Calculated properties

non-crystalline In-Zn oxide of metal composition In:Zn = 2:1, O atom (of a hydroxyl; neighbours Zn at 2.00 Å (which has 4 O), In at 2.18 Å (6 O), In at 2.26 Å (6 O); H at 1.011 Å; 1.01 Å from the defect) at interstitial H (charge +1; as a hydroxyl; nearest metals Zn at 2.3 Å, In at 2.6 Å, In at 2.7 Å, In at 2.8 Å and In at 2.8 Å), 1 eV smearing, energy calibration from the experimental ZnO peak position / LAK with a full core hole on r2SCAN geometries (remark: such values missed their lab check; a learned potential made the glass) / oxygen K-edge photoabsorption onset (defined by σ reaching 0.25 Mb) 533.65 eV / O K-edge XAS intensity-weighted average energy (IWAE, 528–548 eV) 539.64 eV / energy of the 1st of 2 peaks in the oxygen K-edge X-ray absorption spectrum 536.1 eV / O K-edge XAS peak position (peak 2 of 2) 540.0 eV
non-crystalline In-Zn oxide of metal composition In:Zn = 1:5, O atom (neighbours Zn at 1.94 Å (which has 4 O), Zn at 1.94 Å (4 O), In at 2.06 Å (5 O)), quenched structure 6, no defects, broadening of 1 eV, energy axis shifted so the ZnO peak matches experiment / LAK with a full core hole on r2SCAN geometries (remark: such values missed their lab check; a learned potential made the glass) / oxygen K-edge photoabsorption onset (defined by σ reaching 0.25 Mb) 531.66 eV / O K-edge XAS intensity-weighted average energy (IWAE, 528–548 eV) 538.16 eV / O K-edge XAS peak position (only peak) 535.8 eV
amorphous 1:3:2 indium-gallium-zinc oxide, O atom (neighbours Ga at 1.86 Å (which has 4 O), Zn at 1.95 Å (4 O), Zn at 1.97 Å (4 O), In at 2.32 Å (6 O)), quenched structure 7, no defects, broadening of 1 eV, energy axis shifted so the ZnO peak matches experiment / r2SCAN with half a core hole (remark: such values missed their lab check; a learned potential made the glass) / oxygen K-edge photoabsorption onset (defined by σ reaching 0.25 Mb) 532.99 eV / O K-edge XAS intensity-weighted average energy (IWAE, 528–548 eV) 539.10 eV / energy of the 1st of 3 peaks in the oxygen K-edge X-ray absorption spectrum 535.5 eV / O K-edge XAS peak position (peak 2 of 3) 538.0 eV / O K-edge absorption peak energy (3rd of 3 peaks) 544.0 eV
amorphous 3:1:1 indium-gallium-zinc oxide, O atom (neighbours Ga at 1.98 Å (which has 4 O), In at 2.05 Å (4 O), In at 2.06 Å (5 O), Zn at 2.11 Å (4 O); 1.87 Å from the defect) at an O vacancy (charge +2; the missing O was bonded to 3 In and 1 Zn; nearest metals Zn at 2.1 Å, In at 2.3 Å, In at 2.4 Å, In at 2.6 Å and Ga at 3.8 Å), 1 eV smearing, energy calibration from the experimental ZnO peak position / LAK with a full core hole on r2SCAN geometries (remark: such values missed their lab check; a learned potential made the glass) / oxygen K-edge photoabsorption onset (defined by σ reaching 0.25 Mb) 532.26 eV / O K-edge XAS intensity-weighted average energy (IWAE, 528–548 eV) 538.41 eV / energy of the 1st of 2 peaks in the oxygen K-edge X-ray absorption spectrum 535.4 eV / O K-edge XAS peak position (peak 2 of 2) 537.6 eV
non-crystalline In-Zn oxide of metal composition In:Zn = 1:2, O atom (neighbours Zn at 1.94 Å (which has 4 O), Zn at 1.98 Å (4 O), Zn at 2.00 Å (4 O), In at 2.16 Å (6 O)), quenched structure 3, no defects, broadening of 1 eV, energy axis shifted so the ZnO peak matches experiment / r2SCAN with half a core hole (remark: such values missed their lab check; a learned potential made the glass) / oxygen K-edge photoabsorption onset (defined by σ reaching 0.25 Mb) 532.09 eV / O K-edge XAS intensity-weighted average energy (IWAE, 528–548 eV) 538.90 eV / energy of the 1st of 3 peaks in the oxygen K-edge X-ray absorption spectrum 534.2 eV / O K-edge XAS peak position (peak 2 of 3) 537.3 eV / O K-edge absorption peak energy (3rd of 3 peaks) 547.0 eV
non-crystalline In-Ga oxide of metal composition In:Ga = 2:1, O atom (neighbours In at 2.08 Å (which has 5 O), In at 2.13 Å (6 O), In at 2.27 Å (6 O), In at 2.47 Å (7 O)), quenched structure 8, no defects, broadening of 1 eV, energy axis shifted so the ZnO peak matches experiment / r2SCAN with half a core hole (remark: such values missed their lab check; a learned potential made the glass) / oxygen K-edge photoabsorption onset (defined by σ reaching 0.25 Mb) 531.22 eV / O K-edge XAS intensity-weighted average energy (IWAE, 528–548 eV) 538.28 eV / energy of the 1st of 5 peaks in the oxygen K-edge X-ray absorption spectrum 533.4 eV / O K-edge XAS peak position (peak 2 of 5) 536.4 eV / O K-edge absorption peak energy (3rd of 5 peaks) 538.7 eV / O K-edge XANES peak energy (peak 4 of 5) 543.1 eV
amorphous In-Ga-Zn oxide (In:Ga:Zn = 3:2:1), O atom (neighbours Ga at 1.91 Å (which has 4 O), Zn at 2.02 Å (4 O), In at 2.16 Å (6 O), In at 2.37 Å (6 O)), defect-free, quenched sample 7, 1 eV broadening, energy scale calibrated to ZnO's measured peak / LAK with a full core hole on r2SCAN geometries (remark: such values missed their lab check; a learned potential made the glass) / oxygen K-edge photoabsorption onset (defined by σ reaching 0.25 Mb) 532.01 eV / O K-edge XAS intensity-weighted average energy (IWAE, 528–548 eV) 538.43 eV / energy of the 1st of 3 peaks in the oxygen K-edge X-ray absorption spectrum 533.7 eV / O K-edge XAS peak position (peak 2 of 3) 536.5 eV / O K-edge absorption peak energy (3rd of 3 peaks) 541.9 eV
amorphous Ga-Zn oxide (Ga:Zn = 2:1), random O atom, defect-free / LAK with a full core hole on r2SCAN geometries (remark: such values missed their lab check; a learned potential made the glass) / site-averaged O K-edge XANES onset energy (18 sites with 3 Ga nearest neighbors, 0.25 Mb cross-section criterion, 1 eV broadening, energy scale aligned with the measured ZnO peak) 532.97 eV / mean E_onset at the O K edge (7 sites bonded to 1 Ga + 2 Zn, threshold 0.25 Mb, broadening 1 eV, calibrated to expt. ZnO peak) 531.94 eV / mean E_onset at the O K edge (4 sites bonded to 1 Ga + 3 Zn, threshold 0.25 Mb, broadening 1 eV, calibrated to expt. ZnO peak) 532.53 eV / E_centroid (O K-edge XAS, 528–548 eV, 1 eV broadening, calibrated to expt. ZnO peak, avg. of 64 sites) 538.72 eV / centroid energy Ec of the O K-edge X-ray absorption spectrum (integration window 528–548 eV, 1 eV broadening, measured ZnO peak as energy calibrant, smallest value for 64 sites) 538.29 eV / O K-edge absorption centroid (528–548 eV, 1 eV broadening, calibrated to the measured ZnO peak, maximum over 64 sites) 539.23 eV
amorphous In-Ga-Zn oxide (In:Ga:Zn = 10:1:1), O atom (neighbours Ga at 1.91 Å (which has 5 O), Zn at 2.05 Å (5 O), In at 2.31 Å (6 O), In at 2.57 Å (6 O)), defect-free, quenched sample 7, rearranged to a lower form, 1 eV broadening, energy scale calibrated to ZnO's measured peak / r2SCAN with a full core hole (remark: such values missed their lab check; a learned potential made the glass) / oxygen K-edge photoabsorption onset (defined by σ reaching 0.25 Mb) 531.69 eV / O K-edge XAS intensity-weighted average energy (IWAE, 528–548 eV) 538.29 eV / energy of the 1st of 3 peaks in the oxygen K-edge X-ray absorption spectrum 533.5 eV / O K-edge XAS peak position (peak 2 of 3) 537.9 eV / O K-edge absorption peak energy (3rd of 3 peaks) 546.5 eV
amorphous In-Ga-Zn oxide (In:Ga:Zn = 1:4:1), O atom (of a hydroxyl; neighbours Ga at 1.91 Å (which has 5 O), In at 2.22 Å (5 O), Ga at 2.30 Å (5 O); H at 1.022 Å; 1.02 Å from the defect) at interstitial H (charge +1; as a hydroxyl; nearest metals Ga at 2.3 Å, In at 2.5 Å, In at 2.5 Å, Ga at 2.6 Å and Ga at 2.8 Å), 1 eV broadening, energy scale calibrated to ZnO's measured peak / r2SCAN with a full core hole (remark: such values missed their lab check; a learned potential made the glass) / oxygen K-edge photoabsorption onset (defined by σ reaching 0.25 Mb) 533.74 eV / O K-edge XAS intensity-weighted average energy (IWAE, 528–548 eV) 539.49 eV / energy of the 1st of 3 peaks in the oxygen K-edge X-ray absorption spectrum 535.2 eV / O K-edge XAS peak position (peak 2 of 3) 539.7 eV / O K-edge absorption peak energy (3rd of 3 peaks) 545.2 eV
non-crystalline Ga-Zn oxide of metal composition Ga:Zn = 5:1, O atom (neighbours Ga at 1.79 Å (which has 4 O), Zn at 1.96 Å (4 O), Zn at 1.99 Å (4 O), Zn at 2.38 Å (5 O)), quenched structure 6, no defects, broadening of 1 eV, energy axis shifted so the ZnO peak matches experiment / r2SCAN with half a core hole (remark: such values missed their lab check; a learned potential made the glass) / oxygen K-edge photoabsorption onset (defined by σ reaching 0.25 Mb) 532.31 eV / O K-edge XAS intensity-weighted average energy (IWAE, 528–548 eV) 538.94 eV / energy of the 1st of 2 peaks in the oxygen K-edge X-ray absorption spectrum 535.5 eV / O K-edge XAS peak position (peak 2 of 2) 538.0 eV
non-crystalline In-Ga oxide of metal composition In:Ga = 1:2, O atom (of those within 4 Å) whose 1s level changes most at an O vacancy (charge 0) / r2SCAN with a full core hole (remark: such values missed their lab check; a learned potential made the glass; some sites may ionize in a larger cell; some sites include a lasting rearrangement of the glass) / mean E_onset at the O K edge (3 sites bonded to 2 In + 2 Ga, threshold 0.25 Mb, broadening 1 eV, calibrated to expt. ZnO peak) 531.71 eV / mean E_onset at the O K edge (14 sites bonded to 1 In + 2 Ga, threshold 0.25 Mb, broadening 1 eV, calibrated to expt. ZnO peak) 532.21 eV / E_centroid (O K-edge XAS, 528–548 eV, 1 eV broadening, calibrated to expt. ZnO peak, avg. of 33 sites) 538.65 eV / centroid energy Ec of the O K-edge X-ray absorption spectrum (integration window 528–548 eV, 1 eV broadening, measured ZnO peak as energy calibrant, smallest value for 33 sites) 538.18 eV / O K-edge absorption centroid (528–548 eV, 1 eV broadening, calibrated to the measured ZnO peak, maximum over 33 sites) 539.16 eV / site-to-site scatter of the normalized first moment of the O K-edge absorption spectrum (1σ, 33 sites) 0.29 eV